DFT results

NaSbSe<sub>2</sub> in No. 227 by revPBE+D3(BJ) (remark: doubtful: it includes the strain energy of another functional's geometry) => formation energy -0.6 eV/atom